DFT results

At the DFT (PBEsol) level, AgBiSnS4 (silver bismuth tin sulfide) (#74) shows a volume of 23.9 Å³/atom.
According to DFT (PBEsol), intermetallic RuRhPtAl3 (#38) ((001)-plane biaxial strain: +3%) has a lowest optical phonon at the zone centre (negative if imaginary) of 103.8 cm⁻¹.